Calculated properties

| Formula | Symmetry | Case | Method | Remark | Highest optical phonon frequency at Γ [cm-1] |
|---|---|---|---|---|---|
| AuY$_2$LiO$_2$Te$_2$ | No. 115 | - | DFT (LDA) | without LO-TO splitting | 483 |
| Al4NAs2Sb | I-42m | at 0.5 GPa | DFT-PBEsol | without LO-TO splitting | 591 |
| Zn$_2$NbTi | No. 123 | - | HSE12 | without LO-TO splitting | 289 |
| Mg$_3$Co$_2$Nb$_3$ | No. 189 | - | DFT-r2SCAN | without LO-TO splitting | 339 |
| Al$_6$NbTi | No. 65 | - | MACE-MPA-0 (machine-learned potential) | without LO-TO splitting | 367 |
| Cd$_2$InTlF$_4$Cl$_2$ | No. 107 | at p = 1 GPa | DFT-r2SCAN | without LO-TO splitting | 423 |
| Sn$_4$SSe$_3$ | No. 166 | - | DFT-PBEsol | without LO-TO splitting | 202 |
| K$_5$H$_4$F | No. 166 | - | AM05 | without LO-TO splitting | 786 |